formula  space group  method  hole density of states mass [m_e]  effective density of valence states at 300 K [per cm³]  distance to the next valence band [eV]
Br4 Cu1 Na1  P2_1/c, #14  r²SCAN+rVV10  3.9  1.9e+20  0.07
vanadium trifluoride oxide (VOF3)  P1, #1  r²SCAN+rVV10  10  8.4e+20  0.17